amorphous SiO2 film surface with an areal OH density of 4.1/nm², reaction O-H* + HfCp2Cl2 → O-Hf(C5H5)2Cl* + HCl (HfCp2Cl2 = dichlorobis(cyclopentadienyl)hafnium) at a full inhibitor layer of bis(dimethylamino)dimethylsilane (bound by SiMe2(NMe2)2 + H* → SiC4H12N* + C2H7N; 2.1 per nm²), cell footprint 1.45 nm²
functional: HSE06-D3(BJ)//r2SCAN+rVV10
remark: not checked against measurements; an unconfirmed saddle; one patch of a glass that a learned potential made; the slab has a lower form
energy of the transition state with respect to the separated reactants: 0.95 eV
E_a from the adsorbed state: 1.90 eV
change in transition-state energy on inhibition, inhibited minus uninhibited, most favourable site on each surface: 1.41 eV

Si2N2O in non-crystalline form, reaction Si-N + NH3 → Si-NH2 + H-N of one molecule with one Si-N bond, one 1.76 Å bond picked for low TS energy and forming Si–N–Si angles of 116° and 130°, with 2 O and 2 N on the attacked Si and 3 Si on the leaving N
functional: PBE0-D3(BJ) on r2SCAN+rVV10 geometries
remark: barely checked against measurements; a learned potential made the glass; probably about 0.2 eV too low, to judge by coupled cluster on molecules
transition-state energy relative to the gas-phase molecule and pristine glass: 0.25 eV
reaction barrier measured from the molecule's most stable state beside the bond: 0.56 eV

amorphous Al2O3 with 7.2 OH per nm², reaction Mo(cht)(CO)3 → Mo(cht)(CO)2* + CO (Mo(cht)(CO)3 = tricarbonyl(cycloheptatriene)molybdenum) at a full inhibitor layer of acetylacetone (enol) (bound by Hacac + OH* → C5H7O2* + H2O; 3.6 per nm²), 1.11 nm² cell
functional: rev-vdW-DF2//r2SCAN+rVV10
remark: not checked against measurements; a surface atom is drawn up, over an unknown barrier; an unconfirmed saddle; one patch of a glass that a learned potential made; the slab has a lower form
energy of the transition state with respect to the separated reactants: 2.14 eV
E_a from the adsorbed state: 2.74 eV
change in transition-state energy on inhibition, inhibited minus uninhibited, most favourable site on each surface: 1.71 eV

clean W(110) surface, reaction MoCl5 → MoCl4* + Cl* at a full inhibitor layer of benzaldehyde (bound by benzaldehyde → C7H5O* + ½ H2; 2.0 per nm²), cell footprint 1.48 nm²
functional: rev-vdW-DF2//r2SCAN+rVV10
remark: not checked against measurements; an unconfirmed saddle; other bonds change too; the inhibitors move aside, over an unknown barrier
energy of the transition state with respect to the separated reactants: -0.70 eV
E_a from the adsorbed state: 1.10 eV
change in transition-state energy on inhibition, inhibited minus uninhibited, most favourable site on each surface: 5.44 eV

amorphous HfO2 film surface with an areal OH density of 6.7/nm², reaction O-H* + Ru(EtCp)2 → O-Ru(EtCp)* + EtCpH (Ru(EtCp)2 = bis(ethylcyclopentadienyl)ruthenium) at a full inhibitor layer of butylphosphonic acid (bound by BuPO3H2 + OH* → PC4H10O3* + H2O; 3.3 per nm²), cell footprint 1.19 nm²
functional: optB88-vdW//r2SCAN+rVV10
remark: not checked against measurements; one patch of a glass that a learned potential made
energy of the transition state with respect to the separated reactants: 2.41 eV
E_a from the adsorbed state: 3.47 eV
change in transition-state energy on inhibition, inhibited minus uninhibited, most favourable site on each surface: 2.01 eV
reaction energy before product desorption, relative to the separated reactants: 2.35 eV
net reaction energy with reactants and products at infinite separation: 1.71 eV

Si(100)-2×1:H, with a single H on every dimer atom, reaction [C4H9O3P]H* + MoCl5 → [C4H9O3P]MoCl4* + HCl at a full inhibitor layer of butylphosphonic acid (bound by BuPO3H2 + H* → PC4H10O3* + H2; 5.1 per nm²), less one molecule per cell,, cell footprint 1.18 nm²
functional: HSE06-D3(BJ)//r2SCAN+rVV10
remark: not checked against measurements; from a constrained structure, not a true saddle; its electronic state is in doubt; the true top may be higher
energy of the transition state with respect to the separated reactants: 0.27 eV
E_a from the adsorbed state: 0.93 eV

bare Ru(0001), reaction Hf(NMe2)4 → C8H23HfN4* + H* (by C-H scission; Hf(NMe2)4 = tetrakis(dimethylamido)hafnium) at a full inhibitor layer of methoxytrimethylsilane (bound by SiMe3(OMe) → SiC4H11O* + ½ H2; 2.5 per nm²), less one molecule per cell,, 1.57 nm² cell
functional: optB88-vdW//r2SCAN+rVV10
remark: not checked against measurements; a higher saddle may lie on the way; an unconfirmed saddle; the inhibitors move aside, over an unknown barrier
energy of the transition state with respect to the separated reactants: -0.69 eV
E_a from the adsorbed state: 0.44 eV
change in transition-state energy on inhibition, inhibited minus uninhibited, most favourable site on each surface: 2.04 eV

amorphous Si3N4, surface groups: 4.3 NH2/nm² + 4.3 NH/nm², reaction [C2H3O2]* + HfCp(OMe)3 → OMe* + [C2H3O2]Hf(C5H5)(OMe)2 (HfCp(OMe)3 = (cyclopentadienyl)trimethoxohafnium) at a full inhibitor layer of acetic acid (bound by AcOH + NH2* → C2H3O2* + NH3; 4.3 per nm²), less one molecule per cell,, cell footprint 1.16 nm²
functional: HSE06-D3(BJ)//r2SCAN+rVV10
remark: not checked against measurements; its edge-sharing tetrahedra may be unusually reactive; one patch of a glass that a learned potential made; the slab has a lower form
energy of the transition state with respect to the separated reactants: 0.81 eV
E_a from the adsorbed state: 1.82 eV
reaction energy before product desorption, relative to the separated reactants: -1.01 eV
net reaction energy with reactants and products at infinite separation: -0.24 eV

amorphous TiO2 film surface with an areal OH density of 4.1/nm², reaction O-[C4H12NSi]* + TiCl4 → O-TiCl3* + [C4H12NSi]Cl* at a full inhibitor layer of bis(dimethylamino)dimethylsilane (bound by SiMe2(NMe2)2 + H* → SiC4H12N* + C2H7N; 2.0 per nm²), cell footprint 1.46 nm²
functional: rev-vdW-DF2//r2SCAN+rVV10
remark: not checked against measurements; one patch of a glass that a learned potential made
energy of the transition state with respect to the separated reactants: 0.54 eV
E_a from the adsorbed state: 1.03 eV
reaction energy before product desorption, relative to the separated reactants: -0.22 eV

clean (100) surface of TiN, reaction Ru(dmbd)(CO)3 → Ru(dmbd)(CO)2* + CO* (Ru(dmbd)(CO)3 = tricarbonyl(2,3-dimethylbutadiene)ruthenium) at a full inhibitor layer of butanal (bound by butanal → C4H7O* + ½ H2; 5.6 per nm²), cell footprint 1.78 nm²
functional: optB88-vdW//r2SCAN+rVV10
remark: not checked against measurements; a higher saddle may lie on the way; from a constrained structure, not a true saddle; the inhibitors move aside, over an unknown barrier; the true top may be higher
energy of the transition state with respect to the separated reactants: 2.26 eV
E_a from the adsorbed state: 3.13 eV
change in transition-state energy on inhibition, inhibited minus uninhibited, most favourable site on each surface: 3.10 eV

hydrogenated silicon nitride glass (SiN:H, H atomic fraction 20%) represented by Si44N62H26, reaction Si-H + H2O → Si-OH + H2 of one molecule with one Si-H bond, at one 1.48 Å Si–H bond selected for a low product energy, attacked Si coordinated by 1 H and 3 N, leaving H by 1 Si
functional: PBE0-D3(BJ) on r2SCAN+rVV10 geometries
remark: barely checked against measurements; the glass is a bond-switching model; probably about 0.2 eV too low, to judge by coupled cluster on molecules
transition-state energy relative to the gas-phase molecule and pristine glass: 1.31 eV
reaction barrier measured from the molecule's most stable state beside the bond: 1.98 eV

bare C54 TiSi2(001) surface, reaction Hf(NMe2)4 → Hf(NMe2)3* + NMe2* (Hf(NMe2)4 = tetrakis(dimethylamido)hafnium) at a full inhibitor layer of (dimethylamino)trimethylsilane (bound by SiMe3(NMe2) → SiC3H9* + C2H6N*; 1.3 per nm²), less one molecule per cell,, cell footprint 1.57 nm²
functional: optB88-vdW//r2SCAN+rVV10
remark: not checked against measurements; the slab has a lower form
energy of the transition state with respect to the separated reactants: -2.69 eV
E_a from the adsorbed state: 0.14 eV
change in transition-state energy on inhibition, inhibited minus uninhibited, most favourable site on each surface: 0.02 eV
reaction energy before product desorption, relative to the separated reactants: -3.00 eV